Simulation summary

When Ag2CdPbS2Se2 (Fmm2) (sheared by +1.2% between the [100] and [010] axes) is calculated with PBEsol, the frequency of the lowest Γ-point optical mode (negative values denote imaginary frequencies) is 30.89 cm^-1.
When YTiC (P4/nmm) (on the lattice of YTiO) is calculated with r2SCAN, the frequency of the lowest Γ-point optical mode (negative values denote imaginary frequencies) is 119.3 cm^-1.
When Ca3BAsO3 (P63/mmc) is calculated with r²SCAN+D4, the frequency of the lowest Γ-point optical mode (negative values denote imaginary frequencies) is 83.19 cm^-1, the one-third of the trace of the high-frequency dielectric tensor is 4.741, the static refractive index n(0) averaged over directions is 2.178 and the extraordinary minus ordinary refractive index is -0.124.
When L12 Pt3Al (biaxial ε∥ = -0.8%, (110) plane) is calculated with PBEsol, the frequency of the lowest Γ-point optical mode (negative values denote imaginary frequencies) is 101.2 cm^-1.
When Ba2CrSbO6 (Fm-3m) is calculated with PBE0, the frequency of the lowest Γ-point optical mode (negative values denote imaginary frequencies) is 132.0 cm^-1.
We ran PBEsol on MgSrRh4 (F-43m) and found that its frequency of the lowest Γ-point optical mode (negative values denote imaginary frequencies) is 76.48 cm^-1.
When tetragonal copper nitroprusside (FeCuC5N6O) (biaxial ε∥ = -2.4%, (001) plane) is calculated with r2SCAN, the frequency of the lowest Γ-point optical mode (negative values denote imaginary frequencies) is -70.87 cm^-1.
When CsRbCd2P2 (P4mm) ((001) in-plane biaxial strain of +1.6%, no out-of-plane cell relaxation) is calculated with PBEsol, the frequency of the lowest Γ-point optical mode (negative values denote imaginary frequencies) is 59.66 cm^-1.